Computed values

According to harmonic transition-state theory on rev-vdW-DF2, the reaction NH* + O* → OH* + N* on Ni/Si-terminated NiSi(010) (axes b < a < c) (remark: this method missed its lab check on barriers) has a log10 k_fwd (s⁻¹ per site, unit coverages) at 200 °C of -2.3, a log10 k_fwd (s⁻¹ per site, unit coverages) at 300 °C of 0.4, a log10 k_fwd (s⁻¹ per site, unit coverages) at 400 °C of 2.3 and a common logarithm of the rate constant of the back reaction in s⁻¹ per site, at 300 °C and unit coverages of 5.2.
According to r2SCAN+rVV10//rev-vdW-DF2, the reaction Al(Cp)* → Al* + (Cp)* on Al/Co-terminated CoAl(110) (remark: this method puts whole depositions too far uphill; the slab's lower magnetic state isn't used) has a reaction energy for separately adsorbed reactants and products of 0.35 eV.